Calculated properties

1. diamond-cubic Ge in Fd-3m, Ag on Ge's site, in its lowest form at each charge: DD-r2SCAN (remark: the spin is unsure) isotropic principal value of the elastic dipole (positive if it expands the crystal) (charge 0) 2.8 eV